{"compound": "Hg₂Zn₂OF₆", "space_group": "Fd3̄m, #227", "system": "neutral O vacancy (V(O)), 44-atom cell, from the pure elements", "method": "r²SCAN+D4", "energy of formation [eV]": 2.1}
{"compound": "RbAlSbH", "space_group": "R3m, #160", "system": "neutral Sb vacancy (V(Sb)), 32-atom cell", "method": "GAM", "remark": "doubtful: the moment doesn't fit the electron count, so bands are partly filled on this k-mesh", "net spin magnetic moment per cell [μB]": 0.555, "maximum local spin moment [μB]": 0.035}
{"compound": "MgV2O4", "space_group": "Imma", "system": "Se substituting for O (next to 2 Mg and 2 V), 1 in 16", "method": "r2SCAN meta-GGA", "near-Fermi-level density of states (DOS, window half-width ≈ 0.4 eV) [states/eV per atom]": 0.236, "spin polarisation of the electronic states near the Fermi level [%]": 99.99, "net spin magnetic moment per cell [μB]": 16, "maximum local spin moment [μB]": 1.795}
{"compound": "SnGe₅Se₃Te₃", "space_group": "Cm, #8", "method": "HSE06 hybrid DFT", "calculated largest energy gap near the Fermi level [eV]": 0.664, "calculated E_gap (HOMO-LUMO) [eV]": 0.664}
{"compound": "cesium thallium oxide CsTlO₂", "space_group": "R3̄m, #166", "method": "WC", "remark": "without LO-TO splitting", "highest optical phonon frequency at Γ [cm-1]": 399}
{"compound": "intermetallic TiAgCuAl₉", "space_group": "P4mm, #99", "system": "Ga substituting for Al (Ga(Al)) (next to 8 Al, 2 Cu and 2 Ti), 1 in 36", "method": "HSE06 hybrid DFT", "substitutional energy [eV]": 0.1}
{"compound": "iron gallium nitride Fe₆Ga₂N", "space_group": "P4/mmm, #123", "system": "S substituting for N (S(N)), 1 in 4", "method": "PBEsol+DMFT", "largest long-lived d-shell local moment in the paramagnetic state [μB]": 1.900, "largest instantaneous d-shell magnetic moment [μB]": 2.410}
{"compound": "(110) intermetallic Hf₅VRu₄ surface", "space_group": "P4/mmm, #123", "system": "9.1 Å film", "method": "DFT (PBEsol)", "remark": "doubtful", "calculated energy band gap [eV]": 0.0}
{"compound": "NaP₄N₇", "space_group": "C2/c, #15", "system": "Sb substituting for P (Sb(P)) (site 1 of 2), 1 in 16", "method": "DSH", "calculated largest energy gap near the Fermi level [eV]": 5.867, "calculated E_gap (HOMO-LUMO) [eV]": 5.867}
{"compound": "scandium nickel silicide Sc₂Ni₂Si", "space_group": "Immm, #71", "method": "HSE06 hybrid DFT", "near-Fermi-level density of states (DOS, window half-width ≈ 0.2 eV) [states/eV per atom]": 0.488}
{"compound": "(101) intermetallic BaScAu surface", "space_group": "P4/nmm, #129", "system": "12.1 Å film", "method": "HSE03+SOC", "remark": "doubtful: it includes the strain energy of another functional's geometry", "surface energy [J m⁻²]": 0.8}
{"compound": "CdZnSeTe", "space_group": "I2₁2₁2₁, #24", "system": "neutral Zn on the Cd site (Zn(Cd)) (site 2 of 2), 32-atom cell", "method": "HSE06 hybrid DFT", "average displacement of first-nearest-neighbor atoms away from the defect site [Å]": -0.134, "largest host-atom relaxation distance [Å]": 0.153}
{"compound": "intermetallic TiNbZn₂", "space_group": "P4/mmm, #123", "method": "rMS-RPBEl", "near-Fermi-level density of states (DOS, window half-width ≈ 0.4 eV) [states/eV per atom]": 0.677}
{"compound": "InGa3Al2As2Sb4", "space_group": "P1", "method": "DFT (PBEsol)", "remark": "doubtful: the gap is so narrow that the bands may be inverted", "orientationally averaged effective hole mass (harmonic average) [m0]": 0.061}
{"compound": "Sn₃Si₅Ge₈", "space_group": "R3m, #160", "system": "P substituting for Ge (P(Ge)) (site 4 of 8), 4.17% P", "method": "DFT (PBEsol)", "near-Fermi-level density of states (DOS, window half-width ≈ 0.4 eV) [states/eV per atom]": 0.161}
{"compound": "magnesium lead tin sulfide MgPb₂SnS₄", "space_group": "P1̄, #2", "system": "Bi substituting for Mg (Bi(Mg)), 1 in 4", "method": "HSE06 hybrid DFT", "calculated largest energy gap near the Fermi level [eV]": 0.678, "calculated E_gap (HOMO-LUMO) [eV]": 0.000}
{"compound": "BaTiAs2O8", "space_group": "P-3", "system": "Cl substituting for O (4-fold site), 1 in 24", "method": "DFT (PBEsol)", "calculated largest energy gap near the Fermi level [eV]": 1.868, "calculated E_gap (HOMO-LUMO) [eV]": 0.229}
{"compound": "tantalum silicide Ta₂Si", "space_group": "Pnma, #62", "system": "(100)-oriented surface, 13.4 Å film", "method": "HSE12s", "near-Fermi-level density of states (DOS, window half-width ≈ 0.2 eV) [states/eV per atom]": 0.431}
{"compound": "Ga₅AlN₃As₃", "space_group": "P31m, #157", "system": "Sn substituting for As (Sn(As)) (next to 1 Al and 3 Ga), 1 in 9", "method": "r2SCAN meta-GGA", "remark": "doubtful: the k-mesh, or the interpolation on it, may be too coarse", "a-axis length [Å]": 6.161, "lattice parameter c [Å]": 6.091, "⟨d⟩ from the doped site to its 4 NNs [Å]": 2.522}
{"compound": "Ti2ZrMoSe8", "system": "sheet", "method": "HSE06 hybrid DFT", "near-Fermi-level density of states (DOS, window half-width ≈ 0.4 eV) [states/eV per atom]": 0.164, "spin polarisation of the electronic states near the Fermi level [%]": 69.77, "maximum local spin moment [μB]": 1.801}
{"compound": "(112̄0) intermetallic Ni₂AgAl₃ surface", "space_group": "P3m1, #156", "system": "8.3 Å film", "method": "DFT-LDA", "remark": "doubtful: it includes the strain energy of another functional's geometry", "surface energy [J m⁻²]": 1.6}
{"compound": "Y₂O₂BrI", "space_group": "P4mm, #99", "system": "Se substituting for Br (Se(Br)), 1 in 4", "method": "r²SCAN+rVV10", "calculated largest energy gap near the Fermi level [eV]": 3.128, "calculated E_gap (HOMO-LUMO) [eV]": 0.519}
{"compound": "PtIn2", "space_group": "Fm-3m", "method": "vdW-DF3-opt2", "near-Fermi-level density of states (DOS, window half-width ≈ 0.4 eV) [states/eV per atom]": 0.425}
{"compound": "intermetallic TaMnPt₂", "space_group": "I4/mmm, #139", "method": "DFT (PBEsol)", "formation energy [eV atom⁻¹]": -0.6}